Computed values

the reaction H2O* + Br* → HBr* + OH* on Mo(111)
functional: rev-vdW-DF2
remark: not checked against measurements
ΔE_rxn (species adsorbed separately): 1.43 eV

OH-terminated amorphous SiO2 (4.1 OH nm⁻²), reaction [C2H3O2]* + Hf(MeCp)2Me(OMe) → Me* + [C2H3O2]Hf(MeCp)2(OMe) (Hf(MeCp)2Me(OMe) = methoxo(methyl)bis(methylcyclopentadienyl)hafnium) at a full inhibitor layer of acetic acid (bound by AcOH + OH* → C2H3O2* + H2O; 3.4 per nm²), 1.45 nm² cell
functional: ωB97M-V//r2SCAN+rVV10
remark: not checked against measurements; one patch of a glass that a learned potential made; the separated products may be too high; the slab has a lower form
reaction energy including product desorption, relative to the separated reactants: -0.62 eV

amorphous Ta2O5 with 4.7 OH per nm², reaction O-[C4H12NSi]* + MoCl5 → O-MoCl4* + [C4H12NSi]Cl at a full inhibitor layer of bis(dimethylamino)dimethylsilane (bound by SiMe2(NMe2)2 + H* → SiC4H12N* + C2H7N; 3.1 per nm²), less one molecule per cell,, 1.27 nm² cell
functional: HSE06-D3(BJ)//r2SCAN+rVV10
remark: not checked against measurements; one patch of a glass that a learned potential made; other bonds change too; the slab has a lower form
energy of the adsorbed products relative to the separated reactants: -0.58 eV
reaction energy including product desorption, relative to the separated reactants: -0.93 eV

the reaction CHCHC* → CCHC* + H* on Rh(111) precovered with 4.0 C per nm², 1.01 nm² cell
functional: RPBE//rev-vdW-DF2
remark: not checked against measurements; the layer rearranges into a higher form than its reference, and a lower one may exist
ΔE_rxn (species adsorbed separately): 0.33 eV

the reaction AlH(CH3)2Cl* + TiCl3* → Al(CH3)2Cl* + TiHCl3* on Al-terminated Al3Ti(110)
functional: RPBE//rev-vdW-DF2
remark: this method puts whole depositions too far uphill; an adsorbate has partly split
ΔE_rxn (species adsorbed separately): -0.24 eV

decomposition of the BCl adsorbate to B and Cl adatoms on ruthenium (0001)
functional: r2SCAN+rVV10//rev-vdW-DF2
remark: not checked against measurements
ΔE_rxn (species adsorbed separately): -0.54 eV

amorphous Al2O3 with 7.2 OH per nm², etch step *Al + *OH + HF(g) + HF(g) → *Al-F + HF(g) + H2O(g) (HF turning OH into H2O, with a second HF as the proton's relay), 1.11 nm² cell
functional: RPBE//r2SCAN+rVV10
remark: not checked against measurements; one patch of a glass that a learned potential made; the surface is metastable, as it has a lower form
reaction energy at infinite separation of both reactants and products: -0.68 eV
overall reaction energy at the most favorable site found, separated reactants to separated products: -0.76 eV
final-state energy before desorption, relative to the separated reactants: -1.00 eV
desorption energy of the two gaseous products together: 0.32 eV

reaction Ir(acac)* + O* → Ir(CH3C(O)CC(CH3)O)* + OH* on Ir(211), acac: acetylacetonate
functional: optB88-vdW//rev-vdW-DF2
remark: this method puts whole depositions too far uphill
ΔE_rxn (species adsorbed separately): 0.05 eV